Computed values

clean monoclinic HfO2(001) slab, C atom (bonded to 3 H and C; 2.1 Å above the adsorbate-free surface's top heavy atom; one of 2 alike) of intact adsorbed AlEt3, coverage 0.95 per nm² / r2SCAN+rVV10 (remark: the surface is metastable, as it has a lower form; at best metastable, as a reacted form is lower) / shortest C–H bond length: 1.09 Å / d_max(C–H): 1.10 Å / length of the C–C bond: 1.53 Å
bare (111)-oriented rhodium surface, C atom (bonded to 2 H, N and C; one of 2 alike) of intact adsorbed HNEt2, coverage 1.01 per nm² / r2SCAN+rVV10 / shortest C–H bond length: 1.09 Å / d_max(C–H): 1.10 Å / C–N bond length: 1.48 Å / length of the C–C bond: 1.52 Å / height relative to the topmost heavy atom of the surface before adsorption: 2.9 Å